Simulation summary

Formula, Space group, System, Method, Remark, Result
rhombohedral Ni3In2Se (nickel indium selenide), "R-3m, No. 166", -, DFT (r2SCAN), -, magnetic moment per atom 0.00 Bohr magnetons per atom
NaLiF2, P4/mmm, (111) surface, DFT (r2SCAN), perhaps lowered by a distortion, surface energy σ 0.37 J m⁻²
orthorhombic Bi2Se2S, "Pnma, No. 62", -, DFT (r2SCAN), -, r2SCAN electronic dielectric constant 13.57
BaSrIr, P21/m, (10-2) surface, r2SCAN+rVV10, -, E_vac − E_F 2.48 eV
SrSn2P2, R-3m, -, r2SCAN+rVV10, -, crystallographic density D_x 4.98 g cm⁻³; decomposition energy ΔE_d (compound minus competing phases) -26 meV atom⁻¹; cohesive energy E_c 3.80 eV per atom; Fermi-level density of states 0.03 per eV per atom
trigonal KTiIO6, "P312, No. 149", -, r2SCAN+rVV10, -, crystallographic density D_x 3.83 g cm⁻³; decomposition energy ΔE_d (compound minus competing phases) 17 meV atom⁻¹; cohesive energy E_c 4.41 eV per atom
TlIn6Al8IrO24, P2/m, -, r2SCANh, -, calculated bandgap energy 1.92 eV
cubic La-Ni-Sn compound La2NiSn6, "Fm-3m, No. 225", -, DFT (r2SCAN), -, crystallographic density D_x 7.53 g cm⁻³; cohesive energy E_c 4.00 eV per atom; Fermi-level density of states 0.554 per eV per atom
In7AlP8, F-43m, -, hybrid DFT (HSE06), -, calculated band gap in the presence of spin-orbit coupling 1.67 eV
tetragonal Co5Ge (cobalt germanide), "P4/mmm, No. 123", (1 1 1) face, DFT (r2SCAN), -, surface energy σ 2.05 J m⁻²
tetragonal Ta2O3 (tantalum oxide), "P4/mmm, No. 123", -, DFT (r2SCAN), -, calculated bandgap energy 0.00 eV
CsRb, Pmma, -, DFT (r2SCAN), -, maximum local magnetic moment 0.03 μB; saturation magnetization 0.01 T; abs((N_↑ − N_↓)/(N_↑ + N_↓)) at E_F 3 %
cubic Li2O (lithium oxide), "Fm-3m, No. 225", point defect Vac_O, "r2SCAN, against HSE06's band edges", -, "E_C − E_D of the O vacancy 2.86 eV; trap depth of the deepest defect level, relative to the nearest band edge 2.86 eV"
orthorhombic NbVO5 (niobium vanadium oxide), "Pnma, No. 62", point defect Li_i, DFT (r2SCAN), -, ΔV_rel(Li_i) -7.3 Å³; total magnetic moment of the cell with one extra Li atom relative to the pristine cell 0.00 μB
Sr3NiCu2, Cmcm, -, DFT (r2SCAN), -, crystallographic density D_x 4.54 g cm⁻³; cohesive energy E_c 2.97 eV per atom; Fermi-level density of states 0.47 per eV per atom
rhombohedral Ni3Al2Te (nickel aluminum telluride), "R-3m, No. 166", -, DFT (r2SCAN), -, magnetic moment per atom 0.00 Bohr magnetons per atom
orthorhombic Tl2MgTe2 (thallium magnesium telluride), "Ibam, No. 72", -, r2SCAN+rVV10, -, magnetic moment per atom 0.00 Bohr magnetons per atom
orthorhombic CuPdO2 (copper palladium oxide), "Pmmm, No. 47", (4 0 1) face, RPBE, -, DFT-RPBE COOH adsorption energy -1.12 eV
monoclinic CaBiZnVO6, "P21/m, No. 11", -, DFT (r2SCAN), -, crystallographic density D_x 5.25 g cm⁻³; decomposition energy ΔE_d (compound minus competing phases) 41 meV atom⁻¹; cohesive energy E_c 5.06 eV per atom
monoclinic KBa11Mn23BP24, "Cm, No. 8", -, r2SCANh, the magnetic order is undecided, magnetic moment per atom 0.08 Bohr magnetons per atom
(10-10) hexagonal Nb2SiC surface, "P63/mmc, No. 194", -, DFT (r2SCAN), -, surface energy σ 1.98 J m⁻²
Co5Ga4Sb2, C2/m, (001) surface, DFT (r2SCAN), -, surface energy σ 0.14 J m⁻²
rhombohedral B7AsP6, "R3m, No. 160", -, DFT (r2SCAN), -, magnetic moment per atom 0.00 Bohr magnetons per atom
monoclinic VReSi4 (vanadium rhenium silicide), "P21/m, No. 11", (1 0 -2) face, DFT (r2SCAN), -, E_vac − E_F 4.53 eV